Calculated properties

r2SCAN+rVV10 run on tetragonal SrTiO3(001) with SrO termination, initially bare, after uptake of 0.8 HF/nm², periodic surface cell, 1.21 nm² in area finished: number of cleaved back bonds in the supercell = 0
r2SCAN+rVV10 run on initially clean Ir(100) after adsorption of 3.4 F atoms per nm², periodic surface cell, 1.18 nm² in area finished: number of cleaved back bonds in the supercell = 0
r2SCAN+rVV10 run on originally adsorbate-free Ge(100) with buckled dimer rows in p(2×2) order, with 0.8 S nm⁻² added by adsorption, periodic surface cell, 1.28 nm² in area finished: number of cleaved back bonds in the supercell = 0
r2SCAN+rVV10 run on GaN(0001), with three F for every four top Ga atoms, after replacing 1.9 N per nm² by 3 F each, periodic surface cell, 1.05 nm² in area (remark: the polar slab has an unscreened field) finished: number of cleaved back bonds in the supercell = 0
r2SCAN+rVV10 run on a rearranged form of bare monoclinic ZrO2(001), after replacing 2.8 O per nm² by 2 F each, 1.07 nm² cell finished: number of cleaved back bonds in the supercell = 0
r2SCAN+rVV10 run on initially clean Ru(10-10) after adsorption of 1.1 Cl atoms per nm², periodic surface cell, 0.92 nm² in area (remark: its electronic state is in doubt; r2SCAN+rVV10's magnetism here may be an artefact) finished: number of cleaved back bonds in the supercell = 0